When ordered Cs0.5Rb0.5MnBr3 [P-6m2, No. 187] is calculated with rSCAN (remark: not the ground state; doubtful), the hole mass (harmonic mean over directions) is 1.173 m_e.